Computed values

SnGa<sub>3</sub>Ni<sub>4</sub>Ca<sub>2</sub> (P-4m2, tetragonal) / r²SCAN / theoretical E<sub>gap</sub>: 0.00 eV
NO<sub>2</sub>TaF<sub>6</sub> (Cmmm, orthorhombic) / HSE / theoretical E<sub>gap</sub>: 6.06 eV
Pu<sub>3</sub>CuRb<sub>2</sub>O<sub>12</sub> (P-1, triclinic) / HSE / theoretical E<sub>gap</sub>: 2.36 eV
InTi<sub>4</sub>N (Cmcm, orthorhombic) / r²SCAN / theoretical E<sub>gap</sub>: 0.00 eV
C<sub>10</sub>H<sub>11</sub>NO<sub>3</sub>S (P-1, triclinic) / HSE / theoretical E<sub>gap</sub>: 4.50 eV
Cu2HfSeS2 (C2/m) / HSE / theoretical E<sub>gap</sub>: 1.49 eV
MoAlInO<sub>6</sub> (P4<sub>2</sub>nm, tetragonal) / HSE / theoretical E<sub>gap</sub>: 2.53 eV
MnLiI<sub>3</sub> (C2/m, monoclinic) / HSE / theoretical E<sub>gap</sub>: 4.19 eV
SnGa<sub>4</sub>Sb<sub>2</sub>Te (I-42m, tetragonal) / GW (G0W0 from r²SCAN) / theoretical E<sub>gap</sub>: 0.73 eV
Pu<sub>3</sub>NaK<sub>4</sub>O<sub>12</sub> (Im-3m, cubic) / r²SCAN / theoretical E<sub>gap</sub>: 0.47 eV
Mn<sub>2</sub>Tl<sub>2</sub>Cl<sub>7</sub> (C2/m, monoclinic) / HSE / theoretical E<sub>gap</sub>: 0.71 eV
TaRu<sub>2</sub>Ba<sub>3</sub>O<sub>9</sub> (P6<sub>3</sub>/mmc, hexagonal) / HSE / theoretical E<sub>gap</sub>: 1.07 eV
Chevrel-phase Mo<sub>3</sub>MgSe<sub>4</sub> (P-1, triclinic) / r²SCAN / theoretical E<sub>gap</sub>: 1.38 eV
CH8BLiN2O (C2/c) / HSE / theoretical E<sub>gap</sub>: 7.13 eV
AgTlRbCl<sub>3</sub> (P2<sub>1</sub>/m, monoclinic) / HSE / theoretical E<sub>gap</sub>: 3.51 eV
Ca2NiTeO6 (P21/c) / r²SCAN+U / theoretical E<sub>gap</sub>: 3.28 eV
CuPSe<sub>3</sub> (P4<sub>2</sub>/mnm, tetragonal) / HSE / theoretical E<sub>gap</sub>: 1.46 eV
CuLi<sub>2</sub>NaF<sub>6</sub> (R3, rhombohedral) / HSE / theoretical E<sub>gap</sub>: 4.23 eV
strontium sulfate (SrSO<sub>4</sub>) (P2<sub>1</sub>/c, monoclinic) / HSE / theoretical E<sub>gap</sub>: 8.02 eV
C<sub>12</sub>H<sub>11</sub>ClN<sub>4</sub>O (P-1, triclinic) / r²SCAN+rVV10 / theoretical E<sub>gap</sub>: 3.05 eV
U2TaS6 (P21/c) / HSE / theoretical E<sub>gap</sub>: 0.55 eV
TlBa3US6 (R-3c) / HSE / theoretical E<sub>gap</sub>: 2.11 eV
Ba<sub>2</sub>C<sub>2</sub>I (P-1, triclinic) / r²SCAN+rVV10 / theoretical E<sub>gap</sub>: 0.00 eV
Cs2CdHfS4 (Fddd) / HSE / theoretical E<sub>gap</sub>: 3.99 eV